N at a vacancy of Ni near Ni on Al's site in Ni₂Al₃ (space group P3̄m1, trigonal) (replacing one 2d Al atom) was studied in DFT-r2SCAN (remark: another form has nearly the same energy), where its displacement of the N atom from the nearest ideal Ni lattice site equals 1.30 Å.